one H2 molecule on free-standing monolayer h-BN with a 13-atom hole (the three rings about one B) whose 9 rim atoms each carry one H, in its physisorption well by r²SCAN+rVV10 → greatest distance by which a membrane atom is displaced 0.08 Å, total spin moment M_s 0.00 μB